Computed values

We ran r²SCAN on Ca8PtAu2 intermetallic (C2/m, #12) and found that its interband ε2 (3 eV) is 2.4 and its interband ε2 (5 eV) is 3.4.
When ScZr6In (P4/mmm) is calculated with r²SCAN, the interband ε2 (0.5 eV) is 84, the interband ε2 (0.75 eV) is 63, the interband ε2 (1 eV) is 45, the interband ε2 (1.25 eV) is 41, the interband ε2 (1.5 eV) is 35 and the interband ε2 (2 eV) is 22.
When L21 ScAu2Al is calculated with r²SCAN, the interband ε2 (3 eV) is 10 and the interband ε2 (5 eV) is 8.3.
We ran r²SCAN on the lutetium osmium boride LuOs3B2 (P6/mmm, #191) and found that its interband ε2 (3 eV) is 13 and its interband ε2 (5 eV) is 9.7.
We ran r²SCAN on MgIr2Sn (P4/mmm) and found that its interband ε2 (0.5 eV) is 34, its interband ε2 (0.75 eV) is 32, its interband ε2 (1 eV) is 31, its interband ε2 (1.25 eV) is 25, its interband ε2 (1.5 eV) is 22 and its interband ε2 (2 eV) is 16.
When the barium zinc tin arsenide Ba2Zn2SnAs4 (C2/m, #12) is calculated with r²SCAN+rVV10, the interband ε2 (0.5 eV) is 19, the interband ε2 (0.75 eV) is 17, the interband ε2 (1 eV) is 17, the interband ε2 (1.25 eV) is 18, the interband ε2 (1.5 eV) is 18 and the interband ε2 (2 eV) is 14.
We ran r²SCAN on L12 ScIr3 and found that its interband ε2 (3 eV) is 14 and its interband ε2 (5 eV) is 12.
We ran r²SCAN on La2Cu4AgSn3 intermetallic (P-4m2, #115) and found that its interband ε2 (3 eV) is 11 and its interband ε2 (5 eV) is 7.6.
We ran r²SCAN on Ca2MgAg intermetallic (P4/mmm, #123) and found that its interband ε2 (3 eV) is 4.1 and its interband ε2 (5 eV) is 2.5.
We ran r²SCAN on Hf3Rh2Al3 (P-62m) and found that its interband ε2 (0.5 eV) is 49, its interband ε2 (0.75 eV) is 43, its interband ε2 (1 eV) is 45, its interband ε2 (1.25 eV) is 44, its interband ε2 (1.5 eV) is 33 and its interband ε2 (2 eV) is 25.
When Nb2V3Cr intermetallic (R-3m, #166) is calculated with r²SCAN, the interband ε2 (0.5 eV) is 63, the interband ε2 (0.75 eV) is 45, the interband ε2 (1 eV) is 42, the interband ε2 (1.25 eV) is 45, the interband ε2 (1.5 eV) is 44 and the interband ε2 (2 eV) is 37.
When Ca2ScPd4Ga3 (P-4m2) is calculated with r²SCAN, the interband ε2 (0.5 eV) is 77, the interband ε2 (0.75 eV) is 58, the interband ε2 (1 eV) is 39, the interband ε2 (1.25 eV) is 29, the interband ε2 (1.5 eV) is 24 and the interband ε2 (2 eV) is 13.
When the molybdenum rhodium phosphide MoRhP (P-62m, #189) is calculated with r²SCAN, the interband ε2 (0.5 eV) is 29, the interband ε2 (0.75 eV) is 44, the interband ε2 (1 eV) is 40, the interband ε2 (1.25 eV) is 37, the interband ε2 (1.5 eV) is 31 and the interband ε2 (2 eV) is 23.
We ran r²SCAN on SrPt4Ga2 intermetallic (P42/mnm, #136) and found that its interband ε2 (0.5 eV) is 32, its interband ε2 (0.75 eV) is 21, its interband ε2 (1 eV) is 21, its interband ε2 (1.25 eV) is 21, its interband ε2 (1.5 eV) is 18 and its interband ε2 (2 eV) is 21.
When MgZrAs2 (R-3m) is calculated with r²SCAN, the interband ε2 (0.5 eV) is 1.4, the interband ε2 (0.75 eV) is 0.76, the interband ε2 (1 eV) is 5.1, the interband ε2 (1.25 eV) is 16, the interband ε2 (1.5 eV) is 32 and the interband ε2 (2 eV) is 10.
When BaCaZn intermetallic (I4mm, #107) is calculated with r²SCAN, the interband ε2 (0.5 eV) is 45, the interband ε2 (0.75 eV) is 45, the interband ε2 (1 eV) is 30, the interband ε2 (1.25 eV) is 22, the interband ε2 (1.5 eV) is 19 and the interband ε2 (2 eV) is 12.
We ran r²SCAN on the indium niobium sulfide InNbS2 (P-6m2, #187) and found that its interband ε2 (3 eV) is 12 and its interband ε2 (5 eV) is 14.
When Ba2AgAu2 intermetallic (P4/mbm, #127) is calculated with r²SCAN, the interband ε2 (3 eV) is 5.2 and the interband ε2 (5 eV) is 4.9.
When Y2Ru5Al9 intermetallic (I4/mmm, #139) is calculated with r²SCAN, the interband ε2 (0.5 eV) is 6.3, the interband ε2 (0.75 eV) is 15, the interband ε2 (1 eV) is 20, the interband ε2 (1.25 eV) is 28, the interband ε2 (1.5 eV) is 24 and the interband ε2 (2 eV) is 21.
We ran r²SCAN on the manganese palladium arsenide MnPdAs (P-62m, #189) and found that its interband ε2 (0.5 eV) is 34, its interband ε2 (0.75 eV) is 35, its interband ε2 (1 eV) is 27, its interband ε2 (1.25 eV) is 24, its interband ε2 (1.5 eV) is 22 and its interband ε2 (2 eV) is 16.
When IrCuZn intermetallic (P3m1, #156) is calculated with r²SCAN, the interband ε2 (0.5 eV) is 8.3, the interband ε2 (0.75 eV) is 14, the interband ε2 (1 eV) is 31, the interband ε2 (1.25 eV) is 40, the interband ε2 (1.5 eV) is 30 and the interband ε2 (2 eV) is 30.
When Zr3Pd2PtAl3 intermetallic (P-62m, #189) is calculated with r²SCAN, the interband ε2 (0.5 eV) is 21, the interband ε2 (0.75 eV) is 31, the interband ε2 (1 eV) is 28, the interband ε2 (1.25 eV) is 30, the interband ε2 (1.5 eV) is 31 and the interband ε2 (2 eV) is 26.
When the strontium silver silicide SrAgSi (I-4m2, #119) is calculated with r²SCAN, the interband ε2 (3 eV) is 6.9 and the interband ε2 (5 eV) is 4.9.
When the yttrium nickel silicide Y3Ni2Si4 (C2/m, #12) is calculated with r²SCAN, the interband ε2 (3 eV) is 11 and the interband ε2 (5 eV) is 9.7.